First-principles data

α-cristobalite SiO2(101) with 4.9 single silanols per nm², reaction O-Mn(iPr-amd)* + HCOOH → O-Mn(O2CH)* + HiPr-amd (co-reactant's ligand exchange; following O-H* + Mn(iPr-amd)2 → O-Mn(iPr-amd)* + HiPr-amd; the grafted Mn is bonded to one O and one OH of the surface; iPr-amd = N,N'-diisopropylacetamidinato), 1.63 nm² cell; rev-vdW-DF2//r²SCAN+rVV10 (remark: not checked against measurements); precursor-state adsorption energy before reaction (negative = bound): -0.60 eV; reaction energy after desorption of the gaseous product, relative to the separated reactants: -0.07 eV; energy change from the separated reactants to the separated products, at the energetically preferred site found: -0.13 eV; reaction energy from separated reactants to adsorbed products, before desorption: -1.63 eV; energy of desorption of the gaseous product: 1.57 eV